Simulation summary

ωB97X-D3(BJ) run on gaseous SiMe3(OAc)⁻, doublet, anion of: (acetato)trimethylsilane (remark: the ion is at best metastable) finished: Hirshfeld spin population on the acetato ligand = 0.95